Calculated properties

* Fm-3m Rb2SnCl6(110) on Pm-3m Ca3BiN(110): r2SCAN+rVV10 with HSE06 band edges (remark: this method missed its lab check) valence-band edge of the film above that of the substrate -3.86 eV, conduction-band edge of the film above that of the substrate -0.69 eV
* R-3m YOF(0001) on Fd-3m Si(111): r2SCAN+rVV10 with HSE06 band edges (remark: this method missed its lab check) valence-band edge of the film above that of the substrate -2.18 eV, conduction-band edge of the film above that of the substrate 3.36 eV
* ZnSnAs₂ (100) (I4̄2d)/AlAs (100) (F4̄3m) interface, coincidence cell 2: r2SCAN+rVV10 with HSE06 band edges (remark: not checked against measurements) valence-band edge of the film above that of the substrate 0.68 eV, conduction-band edge of the film above that of the substrate -0.66 eV
* Te₂O₅ (001) (P2₁)/TiO₂ (101) (I4₁/amd) interface: r2SCAN+rVV10 with HSE06 band edges valence-band edge of the film above that of the substrate -0.23 eV, conduction-band edge of the film above that of the substrate -0.49 eV